Within GGA-PBE, ordered Hg₀.₁₂₅Zn₀.₈₇₅Se₀.₅S₀.₅ [Pm] (+2% biaxial strain in the (001) plane, other dimensions held) is found to have a conduction-band effective mass of 0.10 m₀.